Simulation summary

Calculations on the gas-phase ion-pair formation e⁻ + NiCp(OH) → Ni(OH)⁺ + Cp⁻ + e⁻ with ωB97M-V//ωB97X-D3(BJ) (remark: not checked against measurements) yield a 0 K thermochemical threshold energy of 10.00 eV. With PBE0-D3(BJ)//ωB97X-D3(BJ), we obtain for the gas-phase dissociative ionization e⁻ + ZnMe(OtBu) → ZnMe⁺ + OtBu + 2 e⁻ (remark: not checked against measurements) a 0 K thermochemical threshold energy of 10.95 eV. With CCSD(T)//ωB97X-D3(BJ), we obtain for the reaction CHF2CH2(g) + e⁻ → CHF2⁺(g) + CH2(g) + 2e⁻ (parent molecule: 2,2-difluoroethyl radical) (remark: not checked against measurements) a 0 K thermochemical threshold energy of 13.04 eV. Calculations on the gas-phase dissociative electron attachment e⁻ + IrCp(NMe3) → Ir(NMe3)⁻ (as loosely held pieces) + Cp with PBE0-D3(BJ)//ωB97X-D3(BJ) (remark: not checked against measurements) yield a 0 K thermochemical threshold energy of 2.96 eV.